Calculated properties

Crystal, Space group, Case, Theory, Remark, Formation energy E_f [eV]
Ti2Nb2CN3, P4mm, "neutral C-on-N antisite (C_N) (site 3 of 3), 32-atom cell, from the pure elements", DFT-PBEsol, -, 1.12
HfZr2MoN4, P3m1, "neutral vacant Hf site (Va_Hf), 32-atom cell, from the pure elements", r2SCAN+SOC, doubtful: it includes the strain energy of another functional's geometry, 1.78
HgZn5Se6, P1, "neutral vacant Se site (Va_Se) (site 3 of 6), 24-atom cell, from the pure elements", vdW-DF2, doubtful: it includes the strain energy of another functional's geometry, 0.16
Co2PtNi2Al5, P4mm, "neutral Pt-on-Al antisite (Pt_Al) (next to 5 Al, 4 Ni and 4 Pt), 40-atom cell, from the pure elements", DFT-PBEsol, doubtful, 0.75
Sc2ZrO, Cmmm, "neutral O vacancy, 36-atom cell, from the pure elements", hybrid DFT (HSE06), doubtful: it includes the strain energy of another functional's geometry, 5.98
Cs2NbBr2I4, I4/mmm, "neutral vacant Nb site (Va_Nb), 36-atom cell, from the pure elements", DFT (LDA), doubtful: it includes the strain energy of another functional's geometry, 3.82
YSc2GaN4, Pm, "neutral vacant N site (Va_N) (next to 1 Ga, 1 Sc and 2 Y), 32-atom cell, from the pure elements", DFT (r2SCAN), -, 3.59
Cs4HCl2Br, P2/m, "neutral vacant Cs site (Va_Cs) (next to 2 Br, 3 Cl and 1 H), 32-atom cell, from the pure elements", DFT-PBEsol, -, 3.24
In3Al5P8, R3m, "neutral Al self-interstitial (Al_i), 48-atom cell, from the pure elements", PET-OMat-S (machine-learned potential), -, 2.47
SnGe2Si5, I-42m, "neutral Ge vacancy, 32-atom cell, from the pure elements", DFT (r2SCAN), -, 3.76
HfPd14Ag, P4/mmm, "neutral Pd vacancy (site 5 of 5), 32-atom cell, from the pure elements", r2SCAN-L, doubtful: it includes the strain energy of another functional's geometry, 1.19
NiAg2Al3, P-6m2, "neutral vacant Ni site (Va_Ni), 24-atom cell, from the pure elements", PET-OMat-S (machine-learned potential), -, 1.16
BiRu3O6, R3, "neutral vacant O site (Va_O) (4-fold site), 30-atom cell, from the pure elements", DFT-PBEsol, -, 2.26
CaV4O8, P1, "neutral vacant O site (Va_O) (site 7 of 8), 26-atom cell, from the pure elements", DFT-PBEsol, doubtful: it relaxed to a cell whose proportions differ from the given one's by over 8%, 3.25
NbRuCoAl, P4mm, "neutral Al-on-Nb antisite (Al_Nb) (next to 1 Al, 8 Co and 5 Nb), 48-atom cell, from the pure elements", r2SCAN+rVV10, not the ground state; doubtful: it includes the strain energy of another functional's geometry, -0.71
SrLaRu2Si2, P4mm, "neutral Ru-on-La antisite (Ru_La), 24-atom cell, from the pure elements", PET-OMat-S (machine-learned potential), -, 3.57